Computed values

Crystal  Symmetry  System  Method  Remark  Result
trigonal Al2Ga6S3Se5  P3m1, No. 156  neutral H_i, simulation box of 48 atoms  HSE06+D3(BJ)  -  theoretical widest gap near the Fermi level 1.308 eV; theoretical gap between filled and empty levels 0.000 eV
Sc2HfIn3  P4/mmm  -  r2SCAN-L  -  theoretical band gap 0.00 eV
orthorhombic LaMg2N4Nb  Pmn2_1, No. 31  -  DD-RSH-CAM  -  theoretical widest gap near the Fermi level 3.979 eV; theoretical gap between filled and empty levels 3.979 eV
tetragonal CuPd2  I4/mmm, No. 139  -  PBEsol  -  density of states within about 0.2 eV of the Fermi level 1.268 states/eV per atom; mean Fermi velocity 3.050 10⁵ m/s
hexagonal AuSiY  P6_3/mmc, No. 194  neutral Au_Si, simulation box of 24 atoms  r²SCAN  -  mean outward shift of the defect site's first shell of neighbours 0.205 Å; largest shift of a host atom 0.205 Å
monoclinic AgBaBiS3  P2_1/m, No. 11  neutral V_Ag, 24-atom cell, chemical potentials of the pure elements  optB88-vdW  doubtful: it includes the strain energy of another functional's geometry  formation energy 0.70 eV
Sb4Se3Te3  -  Pb_Sb (site 2 of 4) in a sheet, 1 of 8 replaced  PBEsol  doubtful: the moment doesn't fit the electron count, so bands are partly filled on this k-mesh  net spin moment of the cell 0.773 μB; largest spin moment on one atom 0.062 μB
tetragonal Mo5Nb4  I4/mmm, No. 139  -  PET-MAD-S 1.6 (machine-learned potential)  -  volume 16.8 Å³/atom
monoclinic S8Se2Sn5  C2/m, No. 12  -  PET-MAD-S 1.6+D3(BJ) (machine-learned potential)  -  lowest optical phonon at the zone centre (negative if imaginary) 39.06 cm⁻¹
triclinic Al5In2Sb7  P1, No. 1  -  r²SCAN  -  lattice constant a 7.691 Å; lattice constant b 7.683 Å; lattice constant c 15.99 Å
trigonal Ga2GeO6Zn  P-3m1, No. 164  -  HSE06  -  theoretical widest gap near the Fermi level 1.211 eV; theoretical gap between filled and empty levels 1.211 eV
rhombohedral Cu2SnSr  R-3m, No. 166  (11-20) surface, slab thickness = 6.7 Å  PBEsol  -  surface energy 0.96 J/m2
Tl3SCl  C2/m  In substituting for Tl (next to 3 S), 1 in 18  rMS-RPBEl  doubtful: it includes the strain energy of another functional's geometry  substitution energy 0.04 eV
orthorhombic Cu4La3P4  Immm, No. 71  neutral V_Cu (4-fold site), simulation box of 33 atoms  PBEsol  -  density of states within about 0.4 eV of the Fermi level 0.392 states/eV per atom
orthorhombic GePtZr  Pnma, No. 62  (010) surface, slab thickness = 7.9 Å  rVV10  -  theoretical band gap 0.00 eV
Ga3NAs2  Pmm2  neutral As vacancy (site 1 of 3), 24-atom cell, from the pure elements  r²SCAN  -  formation energy 2.59 eV